{"formula": "Si: the Si(001) surface with 1 Hf, 1 N and 1 H added, and 1 Si removed, structure 00fe54", "xc": "r2SCAN", "energy from the start [eV]": -1.37}